DFT results

r²SCAN predicts that Pd substituting for Rh in BaRh2In9 (space group P6/mmm) (1 in 4) has an energy of substitution of 0.44 eV. HSE03 gives the (10-10) surface of Mg2FeGa3 (space group P63/mmc) (4.5 Å film) (remark: doubtful: it includes the strain energy of another functional's geometry) a surface energy γ of 0.66 J/m2. EV93 predicts that a Sb_Mg center in MgZn2WN4 (space group I-42m, no. 121) (on 1 of 5 sublattice sites) has a total spin magnetic moment of the cell of 0.996 μB and a maximum atom-resolved spin moment of 0.206 μB. GGA-PBEsol predicts that Fe substituting for Cu in Zr3NiCu2Al3 (space group P31m) (1 in 6) has an energy of substitution of -0.04 eV. r²SCAN predicts that Pb3SnSe4 (010) (space group C2/m, no. 12) (film thickness 10.7 Å) has an IP of 4.36 eV. PET-OMAD-S (machine-learned potential) gives a Ta_Ti center (next to 12 Co and 4 Ti) in Ti3NbCo8 (space group Cm, no. 8) (on 1 of 9 sublattice sites) an energy of substitution of 0.21 eV. HSE predicts that I substituting for S (site 2 of 3) in Cu3PS4 (space group Pmn21) (3.12% I) has a computed largest spacing between adjacent energy levels near the Fermi level of 1.032 eV, a computed energy separation between the highest filled and lowest empty states of 1.032 eV, a total spin magnetic moment of the cell of 1 μB and a maximum atom-resolved spin moment of 0.224 μB. PET-OMAD-S (machine-learned potential) gives a Va_Ba^0 center in BaAg2SiSe2Te2 (space group C2, no. 5) (pure-element reservoirs, 32-atom supercell) a formation enthalpy of 4.81 eV. GGA-PBEsol gives Ta4Ti3VFe4 (space group P2/m, no. 10) a magnetization M of 0.12 Bohr magnetons per atom. r²SCAN predicts that a neutral Rh-on-Ni antisite in YRhNiB2C (space group I-4m2) (30-atom cell) has an average outward displacement of the defect's nearest neighbors of 0.015 Å and a largest displacement of a host atom of 0.078 Å. HSE gives the (10-10) surface of Mg2Ni3As (space group P63/mmc) (8.6 Å film) (remark: doubtful: it includes the strain energy of another functional's geometry) a surface energy γ of 1.47 J/m2. GGA-PBEsol predicts that BaSrRu2O6 (space group P63/mmc, no. 194) has a computed band gap Eg of 0.00 eV. r²SCAN predicts that a neutral Ga vacancy (site 1 of 6) in Ga6P2AsSb3 (space group P1) (24-atom cell) has a computed largest spacing between adjacent energy levels near the Fermi level of 0.291 eV and a computed energy separation between the highest filled and lowest empty states of 0.000 eV. r2SCAN+rVV10 gives Ag2TeI6 (space group R-3, no. 148) a hole eff. mass (directional harmonic avg.) of 0.781 m_0. GGA-PBEsol gives the (010) surface of Hf3PTe3 (space group P21/m) (5.7 Å film) a work function φ of 4.41 eV. r2SCAN+SOC gives Hf5Zr3N4 (space group Cm, no. 8) a D(E) averaged from about 0.4 eV below to about 0.4 eV above EF of 0.625 states/eV per atom. SCAN+rVV10 gives RbTe (space group Pbam) a computed largest spacing between adjacent energy levels near the Fermi level of 1.106 eV and a computed energy separation between the highest filled and lowest empty states of 1.106 eV. HSE predicts that a Ta_Co^0 center (next to 8 Co, 2 Nb, 1 Ta and 1 W) in TaNbWCo9 (space group Amm2, no. 38) (pure-element reservoirs, 24-atom supercell) (remark: doubtful: it includes the strain energy of another functional's geometry) has a formation enthalpy of 0.89 eV. r²SCAN gives a Sb_Sn center in SnGeBi2Se5 (space group Cm, no. 8) (on 1 of 4 sublattice sites) a unit-cell edge length a of 13.26 Å, a lattice constant b of 5.917 Å, a lattice constant c of 9.348 Å, a mean dopant-site bond length (CN = 6) of 2.937 Å and a change in cell volume per atom of -0.579 %. AM05 predicts that a Va_O^0 center (site 3 of 3) in SrTiVO5 (space group C2/c, no. 15) (supercell of 32 atoms) has a D(E) averaged from about 0.4 eV below to about 0.4 eV above EF of 0.371 states/eV per atom, a spin polarization near EF of 69.34 %, a total spin magnetic moment of the cell of 5.965 μB and a maximum atom-resolved spin moment of 1.831 μB. SOGGA predicts that a Fe_Sr^0 center in LiSr2Fe2N3 (space group C2/c, no. 15) (pure-element reservoirs, 32-atom supercell) (remark: doubtful: it includes the strain energy of another functional's geometry) has a formation enthalpy of 3.75 eV. PBEsol+DMFT gives a Va_Al^0 center in MnAl2 (space group Fddd, no. 70) (supercell of 24 atoms) a largest screened d-shell local moment in the paramagnetic phase of 2.489 μB and a max. d-shell μ_inst of 2.904 μB. r2SCAN+SOC gives a Pb_Bi center (next to 1 Bi, 6 Ca and 1 Zn) in Ca2Zn2Bi3 (space group P-1, no. 2) (on 1 of 12 sublattice sites) a D(E) averaged from about 0.4 eV below to about 0.4 eV above EF of 0.159 states/eV per atom. r²SCAN predicts that Pd substituting for Ni (site 3 of 3) in WNi7 (space group P-6m2) (1 in 21) (remark: doubtful: a missing or small moment may come from starting with too little spin, or none) has an energy of substitution of 0.24 eV.